Computed values

At the DFT-r2SCAN level, La3Si3Sb in C2/m (remark: the magnetic order is undecided) shows a net moment of 0.04 μB per atom.
According to DFT-r2SCAN, Ca2RuH6 in Fm-3m has a net moment of 0.00 μB per atom.
At the DFT-r2SCAN level, SrAg2As2O7 in P1 shows a net moment of 0.00 μB per atom.
According to DFT-r2SCAN, Ta2Zn4N in R-3m has a net moment of 0.00 μB per atom.
At the DFT-r2SCAN level, manganese molybdate in Cmcm shows a net moment of 0.00 μB per atom.
According to r2SCAN+rVV10, Pt4CuSb3 in P4/mmm has a net moment of 0.00 μB per atom.
According to r2SCAN+rVV10, TlFeO2 in P2_1 has a net moment of 0.00 μB per atom.
At the DFT-r2SCAN level, YGaO2 in P31m shows a net moment of 0.00 μB per atom.